Crystal; Space group; System; Functional; Remark; Result
clean Ir(111); -; band of the C-O stretch of CO bonded to Co and Ir (one mode per cell) at the reacting site after the step CoCp(CO)2 → Co(C5H5)(CO)* + CO*, 1.0 nm² surface cell; DFT (PBEsol); "not checked against measurements; the product may have lower forms"; infrared band strength per cell for out-of-plane polarisation 60 km/mol
hydroxyl-terminated wurtzite ZnO(0001) with bridging OH at a surface density of 5.6 nm⁻²; -; "Cl atom (in AlCl2; bonded to Al) of reacted AlCl3 (split into AlCl2 (on O and Zn) and Cl (on Zn)), adsorbate coverage of 0.92 per nm²"; HSE06 ΔSCF on r²SCAN+rVV10 geometries; "its lab check passed, but had no case like this; the slab has an unscreened polarization field; the slab's own field lowers the top's lines by roughly 0.2 eV against the substrate's; other products may be lower"; E_B(Cl 2p3/2) (adsorbate-free surface E_vac = 0, calibrated to one experimental line) 202.34 eV
wurtzite CdS, space group P6₃mc (No. 186), doped with Br at 2.78% of the S sites (5.5×10^20 cm^-3); -; neutral dopants in a periodic supercell, lattice constants fixed at the undoped r2SCAN+rVV10 values, without SOC; TASK on r²SCAN geometries; not checked against measurements; electron–dopant coupling strength (RMS matrix element × cell volume, Δk = 0.47 Å⁻¹, 0.85 eV from the CB edge) 70 eV Å³
C; Fd-3m; Fe substitutional, charge +1, spin 1/2, about D2d symmetry, nucleus: C with 4 C at 1.51 to 1.55 Å, 2.56 Å from the atom with the most spin, mean of 8 alike; hybrid DFT (HSE06); -; "isotropic ¹³C hyperfine coupling constant 5.02 MHz; ¹³C anisotropic hyperfine parameter b (A∥ = a + 2b) 1.37 MHz; atomic spin population (Voronoi partitioning) 0.002 electrons; s-orbital spin population in the atom's PAW sphere 0.001 electrons; atomic p spin population ρ_p (PAW sphere) 0.002 electrons"
amorphous In-Ga-Zn oxide (In:Ga:Zn = 1:4:1); -; "O atom (neighbours Ga at 1.90 Å (which has 4 O), Zn at 1.99 Å (5 O), Ga at 2.00 Å (3 O); 2.53 Å from the defect) at an O vacancy (charge 0; the missing O was bonded to 3 Ga; nearest metals Ga at 2.2 Å, Ga at 2.3 Å, Ga at 2.3 Å, Zn at 2.8 Å and Ga at 3.1 Å), 1 eV broadening, energy scale calibrated to ZnO's measured peak"; LAK with a full core hole on r²SCAN geometries; "not checked against measurements; a learned potential made the glass; includes a lasting rearrangement of the glass"; "O K-edge absorption cross section at the 1st of 3 peaks 1.39 Mb; oxygen K-edge photoabsorption cross section at peak 2 of 3 0.64 Mb; O K-edge absorption cross section at the 3rd of 3 peaks 0.64 Mb"
O-vacancy defect near the interface between Al2O3 and Si(001); -; lower Si(001) face, interface 2 with a-Al2O3, site 6.7 Å into the Al2O3, bonded to 3 Al; hybrid DFT (HSE06); "one site in one model; this method missed its lab check"; "ε(+1/0) − E_VBM, Si 0.89 eV; depth of the (+1/0) transition level below the Si conduction band edge 0.23 eV; trap energy E_T − E_V for the +1/0 transition, with respect to the a-Al2O3 valence band 3.78 eV; CTL (+1/0) depth below the a-Al2O3 CBM 1.66 eV"
Ag_6 cluster on α-cristobalite SiO2(101) (2.4 OSiMe3/nm², 2.4 OH/nm²); -; lowest-energy structure found, unreacted with the surface; HSE06+D3(BJ)//r²SCAN+rVV10; "the same calculation in r2SCAN+rVV10 missed its lab check; an atom lies within the surface; may include a change of the surface itself; includes the cost of raising sunken adatoms to the surface"; island binding energy per atom with respect to well-separated adatoms (> 0 if bound) 1.15 eV
substitutional Lu_Hf defect at the (010) 180° domain wall of Pca2_1 Hf0.5Zr0.5O2; -; X_2^- mode changes sign across the DW, polar layers unshifted (locally Pbca), [001] layered cation ordering, q = -1, site (0, 0, 0) in the nonpolar reference cell, 1 defect/53 Å² of DW, DW motion by O shifts across the cation plane; r²SCAN on r²SCAN+rVV10 geometries; not checked against measurements; barrier to domain-wall motion in the defect-free reference, same wall area 0.774 eV
Ga vacancy near the Al2O3/As-terminated In0.5Ga0.5As(001) interface; -; d = 5.4 Å into In0.5Ga0.5As, interface 1: upper As-term. In0.5Ga0.5As(001)/Al2O3; TASK; "one site in one model; the defect moves or rebonds away from this site; the same calculation in HSE06 missed its lab check"; ε(+1/-3) − E_VBM, In0.5Ga0.5As 0.44 eV
amorphous In-Ga mixed oxide with a molar In-to-Ga ratio of 1:2; -; O atom (bonded to 1 In and 3 Ga at 1.94 to 2.23 Å), defect-free quenched configuration #3; HSE06 on r²SCAN geometries; "such values missed their lab check; a learned potential made the glass"; ¹⁷O quadrupolar coupling constant C_Q 1.44 MHz
the reaction Ti(C6H6)2* → Ti(cyclo[CCHCHCHCHCH])(C6H6)* + H* on Si-terminated C54-TiSi2(111) precovered with 3.9 N(CH3)2 per nm²; -; 1.82 nm² cell; r²SCAN+rVV10//rev-vdW-DF2; "the same calculation in rev-vdW-DF2 missed its lab check on clean surfaces' barriers; the surface itself rearranges; the layer rearranges into a higher form than its reference, and a lower one may exist; the search may have missed a lower arrangement of the layer"; "activation barrier relative to the adsorbed reactant 1.86 eV; apparent activation barrier, referenced to the gas-phase reactant 1.27 eV"
gaseous ZnClBr; -; name: bromochlorozinc; binary-encounter-Bethe (BEB) theory on G0W0 levels//ωB97X-D3(BJ); not checked against measurements; position of the maximum in the electron ionisation cross-section 71 eV